Simulation summary

We ran G0W0 from r2SCAN, before the exciton on CaLu2O4 (space group Pnma, #62) and found that its calculated QP gap Eg (G₀W₀, no e–h interaction) is 6.16 eV. When ZrVO4 (space group P2/c, #13) is calculated with r2SCAN+U, the largest atomic magnetic moment is 0.77 Bohr magnetons, the μ0M is 0.00 T and the ferromagnetic stabilization energy relative to the lowest competing magnetic order is -1 meV per magnetic atom.